DFT results

With HSE, we obtain for a neutral In vacancy (VIn) (site 1 of 2) in In4GaB2As7 (Imm2) (28 atoms per supercell) a calculated energy gap between occupied and unoccupied states of 0.000 eV.
With PET-OMAD-S (machine-learned potential), we obtain for the (11-20) surface of CdGaSbSe (R3m) (19.4 Å film) a surface energy per unit area of 0.40 J m-2.
Calculations on a (001) slab of BaCaSb (P4/nmm) (thickness t = 17.6 Å) with vdW-DF2 yield an electronic density of states near the Fermi level (within about 0.2 eV) of 1.710 states/eV per atom.
Calculations on a neutral Pd-on-Te antisite (PdTe) in CrPd5Te (P4/mmm) (28 atoms per supercell) with r²SCAN+rVV10 (remark: not the ground state) yield an electronic density of states near the Fermi level (within about 0.4 eV) of 0.775 states/eV per atom, a spin polarization near the Fermi level of 46.68 %, a M_tot per cell of 12.79 μ_B and a maximum spin magnetic moment on a single atom of 3.423 μ_B.